Ba4O12Sc3Tc (space group Cmmm) | r²SCAN (on a learned potential's structures, which DFT didn't relax again where its forces were small, with any size correction from that potential's own relaxations) | Em (H_i, 3D) 0.51 eV
Gd2Hf2O7 (space group Fd-3m), ion: H, by: interstitial, directions: 3 | r²SCAN (on a learned potential's structures, which DFT didn't relax again where its forces were small, with any size correction from that potential's own relaxations) | Em (H_i, 3D) 0.33 eV
Ac4Al3CrO12 (space group P4/mmm) | r²SCAN (on a learned potential's structures, which DFT didn't relax again where its forces were small, with any size correction from that potential's own relaxations) | Em (H_i, 3D) 0.28 eV
orthorhombic Ba2SiO4 (space group Pnma), ion: H, by: interstitial, directions: 3 | r²SCAN (on a learned potential's structures, which DFT didn't relax again where its forces were small, with any size correction from that potential's own relaxations) | Em (H_i, 3D) 0.92 eV